| formula | symmetry | system | method | remark | result |
|---|---|---|---|---|---|
| AgCuSc2O4 | R-3m | put: acceptor, on: anion, density: 19, kelvin: 700, level: hse06-edges | py-sc-fermi, on r²SCAN+rVV10's energies with HSE06's band edges | for the dopant alone | common logarithm of the number of mobile holes per cubic centimetre at 700 K 17.4; EF − EV at 700 K 0.57 eV |
| LaBiSe4 | P4/nmm | - | r²SCAN+D4 | - | enthalpy of formation -1.11 eV/atom |
| ordered WTe1.75Se0.25 | P6_3mc | - | the study of doping limits (r²SCAN+rVV10, against HSE06's band edges) | - | n-type Fermi-level pinning position below the conduction band edge -0.67 eV |
| Ba32Ga12O | P1 | - | r²SCAN+rVV10 | - | enthalpy of formation -0.39 eV/atom |